At the DFT (PBEsol) level, ZrGa2-type TiAl2 (+0.75% (001) biaxial strain) shows a theoretical E_gap of 0.00 eV.